formula	system	theory	remark	E_TS − E_IS, with the adsorbed reactant as initial state [eV]
the reaction cyclo[C(CHCH)CCCHCH]* → cyclo[C(CHC)CCCHCH]* + H* on Ru(10-15)	-	RPBE//rev-vdW-DF2	-	0.53
decomposition of adsorbed BOC(CH3)(CHC(CH3)(O)) to adsorbed acetylacetonate and adsorbed atomic boron on the (110) surface of molybdenum	acac: acetylacetonate	rev-vdW-DF2	this method missed its lab check	1.00